DFT results

PBE+D3(BJ) gives ZrS2 (P-3m1) (-1.5% biaxial strain in the (0001) plane, other dimensions held) a mean distance to the nearest neighbour of 2.545 Å, a shortest distance from Zr to its first shell of neighbours of 2.545 Å and a longest distance from Zr to its first shell of neighbours of 2.545 Å.